First-principles data

N vacancy plus O close to the interface between Al2O3 and the (0001) face of GaN, 4.1 Å deep in GaN, interface 1, Ga-face (0001) GaN/Al2O3 / HISS (remark: one site in one model; not checked against measurements) / ΔE_rxn for passivation at E_F = (E_C + E_V)/2 of GaN (molecular O2 reservoir, negative = exothermic): -5.63 eV / passivation reaction energy (negative if exothermic) from H2O, releasing H2 (Fermi level at mid-gap of GaN): -2.87 eV
N vacancy with added O near the interface of Si3N4 on the polar faces of GaN, 6.0 Å deep in GaN, interface 2, N-face (000-1) GaN/Si3N4 / HISS (remark: one site in one model; not checked against measurements) / ΔE_rxn for passivation at E_F = (E_C + E_V)/2 of GaN (molecular O2 reservoir, negative = exothermic): -5.60 eV / passivation reaction energy (negative if exothermic) from H2O, releasing H2 (Fermi level at mid-gap of GaN): -2.84 eV